Simulation summary

* gas-phase reaction MoO2Cl2 → MoOCl2 + O: ωB97M-V//PBE0-D3(BJ) (remark: not checked against measurements; unsure, as CCSD(T) disagrees) DH_298 (bond dissociation enthalpy) 561.7 kJ/mol, free energy change ΔG for the reaction at 298 K, 1 bar 514 kJ/mol, free energy change ΔG for the reaction at 500 K, 1 bar 482 kJ/mol, free energy change ΔG for the reaction at 700 K, 1 bar 450 kJ/mol
* Sr2TiO4 in the Ruddlesden-Popper structure with 1 substitutional Pb on the Sr sublattice per 4-formula-unit cell, stress-free, space group Cm, the ideal Ruddlesden-Popper cell's axes a ≤ b: DFT (LDA) (remark: not checked against measurements; the cell is polar, so this may be a frozen ferroelectric's response; includes local shifts around the defects) ionic polarization calculated from formal charges 4.1 μC/cm2
* alpha-alumina (space group R-3c), Ca substituting for Al neighboring the H interstitial, charge +2, C1 symmetry, local vibrational mode: the 2nd highest of 2, a bend or wag of H across its bond to O: RPBE at r²SCAN's lattice harmonic vibrational wavenumber 1223 1/cm
* a-InGaZnO (In:Ga:Zn = 3:2:1), O atom (neighbours Zn at 2.06 Å (which has 5 O), In at 2.12 Å (4 O), In at 2.19 Å (5 O), In at 2.26 Å (6 O); 2.67 Å from the defect) at an O vacancy (charge +1; the missing O was bonded to 3 In; nearest metals In at 2.1 Å, In at 2.2 Å, In at 2.3 Å, Ga at 3.0 Å and Ga at 3.4 Å): HSE06 on r²SCAN geometries (remark: a learned potential made the glass; it may ionize in a larger cell; this form is never the stable one in HSE06) s-orbital spin population in the atom's PAW sphere 0.006 electrons, p spin population ρp inside the atom's PAW sphere 0.058 electrons
* InGaZnO4 (amorphous), O atom (bonded to 3 Ga; 3.66 Å from the defect) at an O vacancy holding two H (charge +2; as one H on metal and a hydroxyl; the missing O was bonded to 2 In and 1 Ga; nearest metals Ga at 1.8 Å, In at 2.1 Å, In at 3.0 Å, Ga at 3.7 Å and Ga at 3.7 Å): HSE06 on r²SCAN geometries (remark: such values missed their lab check; a learned potential made the glass) ¹⁷O NMR quadrupolar coupling parameter C_Q 5.07 MHz
* wurtzite gallium nitride, H substituting for N: r²SCAN with HSE06 band edges (remark: such peaks were too low in GaN) emission peak energy for radiative hole capture in charge state 0 1.08 eV
* protonolysis reaction WOF4(g) + CH3OH(g) → WO(CH3O)F3(g) + HF(g): transition-state theory with Eckart tunneling on PBE0-D3(BJ)//ωB97X-D3(BJ) (remark: the same calculation in ωB97M-V missed its lab check on rates) log10 of the high-pressure-limit rate constant (cm³ molecule⁻¹ s⁻¹) at 100 °C -14.3, log10 of the high-pressure-limit rate constant (cm³ molecule⁻¹ s⁻¹) at 200 °C -14.2, log10 of the high-pressure-limit rate constant (cm³ molecule⁻¹ s⁻¹) at 300 °C -14.1, log10 of the high-pressure-limit rate constant (cm³ molecule⁻¹ s⁻¹) at 400 °C -14.1
* aq. HO2⁻ oxidation of Ge(SiH3)2F-SiH3 (Ge-Si bond, cluster model for SiGe), multistep oxidation in 1 M etchant with 3 extra explicit solvent waters: LC-ωPBE-D3(BJ)/SMD//B3LYP-D4 (remark: this method missed its lab check; no saddle was found, so a constrained structure stands in for it) ΔG_TS1 relative to the sum of the isolated reactants (Si–O bond making, T = 25 °C) 24.4 kJ/mol
* amorphous In-Ga-O with In:Ga = 2:1, In atom (neighbours O at 2.04, 2.11, 2.16, 2.16 and 2.18 Å; nearest metal Ga at 3.09 Å; 2.27 Å from the defect) at an O vacancy (charge +1; the missing O was bonded to 2 In and 2 Ga; nearest metals In at 1.8 Å, Ga at 2.0 Å, In at 2.3 Å, Ga at 2.8 Å and Ga at 3.4 Å): DFT (r2SCAN) (remark: a learned potential made the glass; it may ionize in a larger cell; this form is never the stable one in HSE06) s-orbital spin population in the atom's PAW sphere 0.013 electrons, p spin population ρp inside the atom's PAW sphere 0.013 electrons, atomic d spin population ρd within the PAW radius 0.006 electrons
* isolated neutral Si–Hf atom pair, lowest unrestricted SCF solution located: scalar-relativistic r²SCAN ⟨S²⟩ at 0.6 Å 2.02, ⟨S²⟩ at 0.7 Å 2.01, ⟨S²⟩ at 0.8 Å 2.02, ⟨S²⟩ at 0.9 Å 2.03, ⟨S²⟩ at 1 Å 2.03, ⟨S²⟩ at 1.1 Å 2.01
* gas-phase dissociation SiMe(OEt)3⁺ → Si(OEt)3 + CH3⁺: ωB97M-V//ωB97X-D3(BJ) (remark: not checked against measurements) reaction energy for dissociation at 0 K 4.72 eV
* intermediate in the aqueous cleavage of the Si-Ge bond of SiH2(GeH3)-GeH3 (a cluster model of SiGe) by water (helped by F⁻), 3 further explicit waters, etchant at 1 mol/L, direct path with no adduct; at this point: with the bond broken and a new group on the center: ωB97M-V/SMD//B3LYP-D4 q_IAO(central Si) 0.90 e, charge of the departing Ge atom in the intrinsic atomic orbital basis -0.39 e, new-bond Si–O Wiberg index 0.75
* surface formed when 3.4 F atoms per nm² are added to clean Si(100) with p(2×2) dimer buckling, recoil ejection of SiF from the surface, outward momentum normal to the surface imparted to the entire SiF moiety, attached via 3 Si–Si bonds with its Si lying 1.52 Å beneath the topmost atom, 1.18 nm² simulation cell, 0 K: r²SCAN molecular dynamics (remark: this method missed its lab check on differences between elements' cohesive energies; the threshold for a recoil of one of its atoms alone could be quite different) recoil energy at the ejection threshold 8.33 eV, threshold recoil energy as a multiple of the removal energy without relaxation 1.34
* α-quartz SiO2(0001) with 9.7 geminal silanols per nm², etch step (*O)2SiF(OH) + HF(g) → (*O)2SiF2 + H2O(g) (HF replacing OH), 1.44 nm² cell: r²SCAN+rVV10 vacuum-aligned HOMO level of the starting slab -8.19 eV, lowest unoccupied orbital energy of the initial slab on the absolute vacuum scale -1.93 eV, change in outward dipole moment per cell from the initial surface to the transition state -0.07 e Å
* amorphous In-Zn-O with In:Zn = 1:1, In atom (bonded to 5 O; 2.60 Å from the defect) at interstitial H (charge +1; as a hydroxyl; nearest metals Zn at 2.3 Å, Zn at 2.5 Å, In at 2.6 Å, Zn at 2.9 Å and In at 2.9 Å): DFT (r2SCAN) (remark: not checked against measurements; a learned potential made the glass; without the cell's charged background, about 0.2 eV higher per unit of positive charge; with the core hole its sign may differ) initial-state contribution to the In 1s binding energy shift from the average over In atoms in the defect-free film 0.37 eV, initial-state In 1s core-level shift (CLS) from the same atom's binding energy in the pristine structure -0.01 eV
* clean Ru(0001), reaction C5H9O2* → C5H9O* + O* at a full inhibitor layer of pivalic acid (bound by tBuCOOH → C5H9O2* + ½ H2; 3.8 per nm²), in-plane cell area 1.57 nm²: RPBE//r²SCAN+rVV10 (remark: r2SCAN+rVV10 missed its lab check on layers' densities and losses) kinetic barrier 1.26 eV
* breakdown of SiI(CH3)3 already adsorbed on copper (111) into SiI(CH3)2* and CH3*: harmonic transition-state theory on optB88-vdW//rev-vdW-DF2 (remark: the same calculation in rev-vdW-DF2 missed its lab check on barriers; only an estimate, as no saddle converged) log10(k1/s⁻¹), forward step, T = 200 °C 0.0, log10(k1/s⁻¹), forward step, T = 300 °C 2.0, log10(k1/s⁻¹), forward step, T = 400 °C 3.4, base-10 logarithm of the reactive sticking coefficient at 300 °C -7.7
* surface-bound CH2CHCCH on (001)-oriented, Mo/N-terminated beta-phase Mo2N: optB88-vdW//rev-vdW-DF2 (remark: the same calculation in rev-vdW-DF2 missed its lab check on binding energies; the program warned about an electronic state) Gibbs free energy change on adsorption (harmonic) at 200 °C and 10 Pa -2.07 eV, Gibbs free energy change on adsorption (harmonic) at 300 °C and 10 Pa -1.77 eV, Gibbs free energy change on adsorption (harmonic) at 400 °C and 10 Pa -1.47 eV
* a-InGaZnO (In:Ga:Zn = 1:3:2), O atom (bonded to 2 Ga and 1 Zn; 2.90 Å from the defect) at interstitial H (charge +1; as a hydroxyl; nearest metals Ga at 2.3 Å, Zn at 2.4 Å, Ga at 3.3 Å, Zn at 3.3 Å and Zn at 3.4 Å): DFT (r2SCAN) (remark: not checked against measurements; a learned potential made the glass; without the cell's charged background, about 0.2 eV higher per unit of positive charge; with the core hole its sign may differ) initial-state contribution to the O 1s binding energy shift from the average over O atoms in the defect-free film 0.31 eV, initial-state O 1s core-level shift (CLS) from the same atom's binding energy in the pristine structure 0.04 eV
* monoclinic zirconia, H interstitial neighboring the O self-interstitial, charge 0, spin 1/2, about C1 symmetry, nucleus: O with 1 H at 0.97 Å and 3 Zr at 2.28 to 2.40 Å, part of the defect, 2.04 Å from the atom with the most spin: hybrid DFT (HSE06) (remark: this charge is never the stable one) p contribution to the site's PAW-sphere spin magnetisation 0.215 electrons
* Ag (space group Fm-3m), F migration by the interstitial mechanism: RPBE on rescaled r²SCAN geometries (remark: not checked against measurements) migration energy for three-dimensional diffusion excluding zero-point energy 0.21 eV, migration energy Em for three-dimensional diffusion including r2SCAN ZPE 0.21 eV
* tetragonal (P4mm) PbZr0.5Ti0.5O3(001) sandwiched between SrO-terminated SrNbO3(001) electrodes under short-circuit conditions, 17 cation planes thick, ending in (Zr,Ti)O2, ordered alloy, cubic perovskite SrNbO3 strained to fit the film, abrupt single-domain model, at the interface that the polarization points away from: r²SCAN+rVV10 (remark: not checked against measurements) N_contacts/A for Ti(film)–Sr(electrode) 12.6 per nm², shortest contact distance between film Ti and electrode Sr atoms 3.42 Å, mean contact distance d(Ti_film–Sr_electrode) 3.42 Å
* O2 on Se's site in free-standing monolayer PdSe2 (pentagonal): hybrid DFT (HSE06) (remark: such sites, shapes and spins missed their lab check) net spin polarization N_↑ − N_↓ in the +1 charge state 1 Bohr magnetons, net spin polarization N_↑ − N_↓ in the 0 charge state 0.0 Bohr magnetons, net spin polarization N_↑ − N_↓ in the -1 charge state 1 Bohr magnetons
* an extra Ru atom in hydrogenated amorphous carbon (a-C:H) with 36% H, mean over cells' lowest sites: r²SCAN+rVV10 on r²SCAN geometries (remark: not checked against measurements; the glass is a bond-switching model) (+1/0) defect level above the top of the valence band 0.61 eV, acceptor ionization energy (0/-1) 1.97 eV